crystal; symmetry; system; method; result
Al2TiS4; P-3m1; -; r2SCAN+rVV10; bulk elastic modulus 43 GPa
BeAl2SiN4; I-4; interstitial Co; the study of a defect (r2SCAN, against HSE06's band edges); "E_f(defect) at E_F = (E_V + E_C)/2 for the most favorable chemical potentials 5.22 eV; Co_i formation energy (E_F at midgap, elemental Co reference) 5.22 eV"